Simulation summary

PPt<sub>3</sub>Sr (I4mm) | DFT (PBEsol) | formation energy: -0.82 eV per atom
B5P2As2Sb (Imm2) | PET-OMAD-S (machine-learned potential) | B<sub>0</sub>: 137 GPa
Mg<sub>2</sub>Pb<sub>3</sub>S<sub>5</sub> (R-3m) | DFT (r2SCAN) | lowest optical phonon frequency at Γ (imaginary shown as negative): 37.05 cm^-1
LuP2O4Cl (P4/mmm) | DFT (r2SCAN) | formation energy: -1.72 eV per atom
Ni<sub>2</sub>TiWZn<sub>2</sub> (P-3m1) | MS0 | electronic density of states near the Fermi level (within about 0.2 eV): 0.399 states/eV per atom
As<sub>2</sub>Cu<sub>3</sub>Y (P-3m1) | hybrid DFT (HSE06) | B<sub>0</sub>: 100 GPa
MnRbSe<sub>2</sub> (I-4m2) | PET-OMat-S (machine-learned potential) (remark: without LO-TO splitting) | highest-frequency Γ mode without LO–TO splitting: 232 cm^-1
Al<sub>2</sub>GaZr (I4/mmm) | hybrid DFT (HSE06) | stiffness matrix element C13: 41.71 GPa | stiffness matrix element C33: 219.9 GPa | stiffness matrix element C44: 92.25 GPa | VRH Poisson's ratio: 0.182 | longitudinal wave velocity of the polycrystalline aggregate: 6.690 km/s | shear sound speed (polycrystalline): 4.172 km/s
B<sub>6</sub>TaTi<sub>2</sub> (P6/mmm) | MACE-MPA-0 (machine-learned potential) | formation energy: -0.96 eV per atom
ordered Ba<sub>1.5</sub>Ca<sub>2.5</sub>Cd (P1) | HISS | electronic density of states near the Fermi level (within about 0.4 eV): 0.917 states/eV per atom | ΔH<sub>mix</sub> relative to Ca<sub>4</sub>Cd (I4/m) and Ba<sub>4</sub>Cd (I4/m): 25.15 meV per atom
Ag<sub>2</sub>Ga<sub>2</sub>Se<sub>3</sub>Te (C2) | PET-OMat-S (machine-learned potential) | formation energy: -0.40 eV per atom
CdCuI<sub>3</sub> (C2/m) | rVV10 | G<sub>VRH</sub>: 8.99 GPa | Young's modulus (Voigt–Reuss–Hill average): 23.84 GPa | VRH Poisson's ratio: 0.326
AlAs<sub>5</sub>Ga<sub>2</sub>In<sub>2</sub> (I-4m2), under biaxial strain of +1.6% in the (001) plane, other dimensions fixed | DFT (PBEsol) (remark: doubtful: the gap is so narrow that the bands may be crossed or inverted) | calculated direct gap E<sub>g</sub>,dir: 0.077 eV
BaCoRhSb<sub>2</sub> (I-4m2) | PBEsol+DMFT | largest local d moment surviving at long times in the paramagnet: 0.891 μB | maximum short-time (τ = 0) d-shell moment: 1.572 μB | mass enhancement m*/m: 2.059
In<sub>2</sub>Li<sub>2</sub>Se<sub>3</sub>Te (C2) | r²SCAN+D3(BJ)-ATM | volume per atom: 27.4 Å³/atom
YSc2InN4 (P4/mmm) | MACE-MPA-0 (machine-learned potential) | formation energy: -1.28 eV per atom